Calculated properties

At the r²SCAN shifted to the HSE06 gap level, Ca5Al2P6 (No. 55) shows a long-wavelength refractive index of 2.88, an ε_∞ of 8.29, an index of refraction n for 589 nm light of 3.31, a zero-frequency electronic birefringence Δn(0) of 0.166, a birefringence Δn at 589 nm of 0.504 and a direct optical absorption onset E_onset at 1 μm⁻¹ of 1.29 eV. At the r²SCAN+U level, Cs2CaU2O7 (No. 139) shows a m_e* (DOS) of 11 mₑ, an effective DOS N_c (T = 300 K) of 9.3e+20 cm^-3, an energy offset of the next same-spin conduction band of 0.00 eV, a density-of-states mass m_d* for holes of 39 mₑ, a valence-band effective DOS at room temperature of 6.2e+21 cm^-3 and a splitting between the top valence band and the next same-spin band of 0.00 eV. According to r²SCAN, BaMgIn (No. 129) (remark: metallic, and in good metals electrons carry most of the heat) has a B/G ratio of 1.65, a longitudinal elastic wave velocity (v_l) of 3.31 km s⁻¹, a shear sound velocity of 1.92 km s⁻¹, an average speed of sound of 2.13 km s⁻¹, a T_Debye of 195 K and a κ_L,min of 0.38 W m⁻¹ K⁻¹. At the r²SCAN level, Sr5Nb5O16 (No. 31) shows a n(Nb 4d) per atom summed over filled states of 2.7, a mean energy of the filled niobium 4d states measured from the Fermi level of -6.21 eV, a n(O 2p) per atom summed over filled states of 5.0 and a mean energy of the filled oxygen 2p states measured from the Fermi level of -5.46 eV. At the r²SCAN level, V2Pt9Zn (No. 123) shows a formation energy of -0.51 eV/atom. At the r²SCAN+rVV10 level, SrSbAs (No. 11) shows a reflectivity at 450 nm of 34 %, a reflectivity at 550 nm of 31 %, a reflectivity at 633 nm of 46 % and a reflectivity at 650 nm of 48 %. At the r²SCAN level, CaCu2In (No. 51) shows an optical absorption per unit volume of a small spherical particle in water between 400 and 700 nm of 25 μm²/μm³ and an optical absorption per unit volume of a small spherical particle in water between 700 and 1350 nm of 4.2 μm²/μm³. At the r²SCAN+rVV10 level, AcHTe (No. 187) shows an electron mass m* in the basal (ab) plane of 0.23 mₑ and an effective electron mass in the c direction of 0.51 mₑ. At the r²SCAN+U level, BaMn(PO4)2 (C2/m) shows a m_e* of 16.00 mₑ. According to r²SCAN, Ca3Pt3Al (No. 63) has a N(E_F) with SOC of 0.39 per eV per atom and a cohesive energy per atom with spin-orbit coupling (SOC) of 4.61 eV/atom. At the r²SCAN level, PuZn2 (No. 227) shows a bulk modulus of 70 GPa. At the r²SCAN shifted to the HSE06 gap level, Zr2ON2 (No. 1) shows a long-wavelength refractive index of 2.56, an ε_∞ of 6.56, an index of refraction n for 589 nm light of 2.69, a zero-frequency electronic birefringence Δn(0) of 0.019, a birefringence Δn at 589 nm of 0.021 and a constringence of 16.